Simulation summary

DFT (r2SCAN) gives a Ta_Ti center in Ge6MoTi2 (C222) (1/8 substitution) a unit-cell parameter a of 4.894 Å, a lattice parameter b of 8.499 Å, a lattice constant c of 6.708 Å, an average distance from the impurity site to the 10 nearest atoms of 2.777 Å and a lattice volume change on a per-atom basis of 0.175 %.

hybrid DFT (HSE06) gives a Te_Ca center in CaO4W (I4_1/a) (1/8 substitution) a unit-cell parameter a of 5.300 Å, a lattice constant c of 11.51 Å, an average distance from the impurity site to the 8 nearest atoms of 2.595 Å and a lattice volume change on a per-atom basis of 2.199 %.

r2SCAN+D3(BJ) predicts that an O_Se center (site 3 of 4) in 4Ha-Se2Ta (doped with 3.12% oxygen) has a unit-cell parameter a of 3.435 Å, a lattice constant c of 25.67 Å, an average distance from the impurity site to the 3 nearest atoms of 2.066 Å and a lattice volume change on a per-atom basis of -0.791 %.

DFT (PBEsol) predicts that CmPd3 (Pm-3m) (remark: not the ground state) has a unit-cell parameter a of 4.089 Å, a mass per unit volume of 13.76 g cm⁻³, an average nearest-neighbor distance of 2.891 Å and a shortest interatomic distance of 2.891 Å.

DFT (PBEsol) predicts that Co4Fe5Ni (P4/m) has a unit-cell parameter a of 6.231 Å, a lattice constant c of 2.822 Å, a mass per unit volume of 8.694 g cm⁻³, an average nearest-neighbor distance of 2.416 Å and an average distance from Fe to its 8 nearest neighbors of 2.424 Å.

rVV10 predicts that vanadium at the Mo position in alpha-MoO3 (Pnma) (doped with 25% vanadium) has a unit-cell parameter a of 14.15 Å, a lattice parameter b of 3.694 Å, a lattice constant c of 3.895 Å, an average distance from the impurity site to the 4 nearest atoms of 1.808 Å and a lattice volume change on a per-atom basis of -1.500 %.

DFT (r2SCAN) gives AlCaZn3 (I4mm) a unit-cell parameter a of 4.246 Å, a lattice constant c of 10.58 Å, a mass per unit volume of 4.585 g cm⁻³, an average nearest-neighbor distance of 2.660 Å and a shortest interatomic distance of 2.501 Å.

DFT (r2SCAN) predicts that a Ni_In center in InS6Ti3 (R-3) (1/4 substitution) has a unit-cell parameter a of 5.963 Å, a lattice constant c of 19.54 Å, an average distance from the impurity site to the 6 nearest atoms of 2.450 Å and a lattice volume change on a per-atom basis of -13.75 %.

DFT (r2SCAN) gives a Fe_Co center in Co4Ge4Zr3 (C2/m) (1/12 substitution) a unit-cell parameter a of 7.609 Å, a lattice parameter b of 12.97 Å, a lattice constant c of 3.924 Å, an average distance from the impurity site to the 10 nearest atoms of 2.658 Å and a lattice volume change on a per-atom basis of 2.089 %.

HSE06+D3 predicts that InS2SbSe (P2_1/m) has a unit-cell parameter a of 6.466 Å, a lattice parameter b of 5.315 Å, a lattice constant c of 7.913 Å, a mass per unit volume of 4.660 g cm⁻³, an average nearest-neighbor distance of 2.497 Å and a β angle of the conventional unit cell of 95.72 deg.

DFT (r2SCAN) gives Cd2MgO6Zn3 (P31m) a unit-cell parameter a of 5.816 Å, a lattice constant c of 5.395 Å, a mass per unit volume of 5.687 g cm⁻³, an average nearest-neighbor distance of 1.992 Å and an average distance from Cd to its 4 nearest neighbors of 2.172 Å.

DFT (r2SCAN) predicts that Zr3In (P63/mmc) has a unit-cell parameter a of 6.310 Å and a lattice constant c of 10.36 Å.

DFT (r2SCAN) predicts that a Cu_Mg center (6-fold site) in majindeite (Mg2Mo3O8) (1/4 substitution) (remark: doubtful: a label or description may not fit the structure that was computed) has a unit-cell parameter a of 5.752 Å, a lattice constant c of 10.41 Å, an average distance from the impurity site to the 6 nearest atoms of 2.183 Å and a lattice volume change on a per-atom basis of 0.692 %.

DFT (r2SCAN) gives BaCuLaO4 (I4mm) a unit-cell parameter a of 3.901 Å and a lattice constant c of 12.90 Å.

hybrid DFT (HSE06) gives BaN3W (C2/m) a unit-cell parameter a of 13.86 Å, a lattice parameter b of 3.887 Å, a lattice constant c of 6.456 Å, a mass per unit volume of 7.196 g cm⁻³, an average nearest-neighbor distance of 1.905 Å and a β angle of the conventional unit cell of 105.4 deg.

DFT (r2SCAN) predicts that a Se_As center in As2Sr3 (C2/m) (1/14 substitution) has a unit-cell parameter a of 7.586 Å, a lattice parameter b of 14.47 Å, a lattice constant c of 4.597 Å, an average distance from the impurity site to the 6 nearest atoms of 3.186 Å and a lattice volume change on a per-atom basis of -0.465 %.